Simulation summary

yttrium bismuth oxide (YBiO4) (P2/c), (001) slab, 8.2 Å film by LDA -> ionization potential 7.53 eV
Y2AsSb, (11-20) film, about 8 Å thick (on the ordered crystal's own axes) by mBEEF -> ionization potential 3.95 eV
beta-NaN3(10-10) surface, 8.4 Å film by rMS-RPBEl -> ionization potential 3.96 eV
In3Ga2As4Sb(11-20) surface (R3m), 4.2 Å film by r2SCAN+rVV10 -> ionization potential 5.34 eV
KNO2(001) surface (P2_1/c), 13.4 Å film by r2SCAN -> ionization potential 5.40 eV
potassium vanadium selenide (KVSe2) (P6_3/mmc), (11-20) slab, 8.7 Å film by r2SCAN (remark: doubtful: the cells may differ in a second way, such as a distortion that only some of them made, so their differences needn't come from the stated change) -> ionization potential 3.10 eV
strontium sulfide (SrS3), film with its surfaces parallel to the (100) planes, about 13 Å thick by vdW-DF-cx -> ionization potential 5.38 eV
scandium gallium nitride (ScGaN2) (Cm), (010) slab, 8.4 Å film by HISS -> ionization potential 5.12 eV
cesium platinum fluoride (Cs2PtF6) (Fm-3m), (110) slab, 12.7 Å film by r2SCAN -> ionization potential 6.93 eV
PtTeSe4 (P-1), 2D form, 3 layers by r2SCAN+D3(BJ) -> ionization potential 5.08 eV
double perovskite La2CoMnO6(010) surface (P2_1/c), 8.1 Å film by HSE06 -> ionization potential 6.20 eV
rock salt PbPo(001) surface, 6.6 Å film by r2SCAN -> ionization potential 4.51 eV
BaCaSn intermetallic (Pnma), (010) slab, 10.5 Å film by HISS -> ionization potential 3.10 eV
α-LiN3(010) surface, 9.9 Å film by PBEsol -> ionization potential 5.90 eV
Ge5S2Se2Te(11-20) surface (R3m), 3.9 Å film by HSE12+SOC -> ionization potential 5.39 eV
Hg2As3Br(100) surface (C2/c), 8.0 Å film by PBEsol -> ionization potential 5.21 eV
Cu2CdSiS2Te2(110) surface (Fmm2), 11.5 Å film by PBEsol -> ionization potential 5.27 eV
magnesium zinc oxide (MgZn2O3) (Cc), (010) slab, 14.5 Å film by BEEF-vdW -> ionization potential 5.85 eV
tin oxide (SnO) (Pca2_1), 2D form, 2 layers by r2SCAN+SOC -> ionization potential 5.34 eV [experimental value: SnO (P4/nmm): ionisation energy = 4.65 eV (film, p-type, measured in air, photoelectron spectroscopy in air)]
cesium nickel bromide (CsNiBr3) (P6_3/mmc), (11-20) slab, 14.8 Å film by r2SCAN -> ionization potential 5.93 eV
gallium aluminum nitride (Ga3AlN4) (Cm), (010) slab, 4.7 Å film by r2SCAN -> ionization potential 5.70 eV
HfTi2GeO8(010) surface (Immm), 9.7 Å film by HSE06 -> ionization potential 8.36 eV
Ag2TeI4(100) surface (I4/m), 8.0 Å film by WC -> ionization potential 5.82 eV
BeGeSb2(110) surface (I-42d), 4.1 Å film by HISS -> ionization potential 5.52 eV